Calculated properties

- barium hexafluoronickelate(IV) in No. 166, (11-20) surface plane, film 11.0 angstroms in thickness: HISS+SOC E_vac − E_VBM 11.4 eV
- ordered LaP0.8As0.2 in No. 71, (100) surface plane, film 8.5 angstroms in thickness: DFT-PBEsol E_vac − E_VBM 3.3 eV